DFT (r2SCAN) predicts that Ca2Ag in Pnma has a states at the Fermi level per eV per atom of its element (Ca 3d) of 0.55 and a states at the Fermi level per eV per atom of its element (Ag 4d) of 0.023.